Simulation summary

- SrCa2Ti2O7 [I4/mmm]: r2SCAN meta-GGA crystal density 4.25 g/cm³, decomposition energy ΔEd (compound minus competing phases) 21 meV/atom, atomisation energy per atom 6.33 eV per atom
- Sb2O5 [C2/c]: r2SCAN meta-GGA ΔHf -1.42 eV per atom; vs lab value: formation enthalpy = -232 kcal/mol (298 K)
- (331) Ra2Pt surface [Fm-3m]: r2SCAN+rVV10 E_surf 0.45 J m-2
- Nb3CuPb [P4/nmm]: r2SCAN meta-GGA total magnetic moment per atom 0.00 μB per atom